Calculated properties

According to r2SCAN meta-GGA, Pt2Si (P-62m) has a B_0 of 218 GPa. At the r2SCAN meta-GGA level, Ti4Mn3Fe (Im-3m) shows a B_0 of 60 GPa.